YGaN2 [R-3m], using the ScGaN2 cell parameters; DFT-PBEsol (remark: without LO-TO splitting); maximum zone-center phonon frequency (no LO-TO splitting) 696 1/cm
Al4C2Sn [R3m]; rev-vdW-DF2; formation enthalpy 0.04 eV/atom
MgCdZnO3 [P3m1], +3% axial strain in the [0001] direction; PET-OMAD-S (machine-learned potential) (remark: without LO-TO splitting); maximum zone-center phonon frequency (no LO-TO splitting) 569 1/cm
SnGeF8 [C2/m]; DFT (LDA); average volume per atom 11.6 Å³/atom